First-principles data

crystal, space group, case, method, calculated band gap [eV]
HfSn₂S₂Se₄, Cm, -, HSE06+D3(BJ), 0.91
PbAt₂, P6₃mc, "2D sheet, 1 ML", DFT-HSE06, 2.66
LaBi₂Sc₃O₉, Cm, -, WC, 2.24
CrSeI, P21/m, "sheet, 2 layers", DFT-HSE06, 1.53
PtPdSeS₃, Cm, -, OFR2, 0.43
KNaCdSnS4, I-4, "(100) surface, 10.5 Å film", DFT-HSE06, 2.95
ScZrRuCo (110), P4mm, film 9.0 angstroms in thickness, DFT-HSE06, 0.00
Mn2Zr2CGe2, I4/mmm, "(100) surface, 3.8 Å film", HSE03, 0.00